{"formula": "Sn3PbSe2S2", "sg": "P4/mmm", "xc": "PET-OMat-S (machine-learned potential)", "remark": "doubtful: the cell and its end members may not have kept one structure", "energy of mixing ΔE_mix (reference states: Sn3PbSe4 and Sn3PbS4, both in space group Pm-3m) [meV atom⁻¹]": 17.79}
{"formula": "Sn3PbSe3S", "sg": "P4/mmm", "xc": "r2SCAN meta-GGA", "remark": "doubtful: the cell and its end members may not have kept one structure", "energy of mixing ΔE_mix (reference states: Sn3PbSe4 and Sn3PbS4, both in space group Pm-3m) [meV atom⁻¹]": 7.648}